DFT results

- MgNi2Sn [Fm-3m]: r2SCAN, from the Fermi surface average unscreened plasma frequency 6.54 eV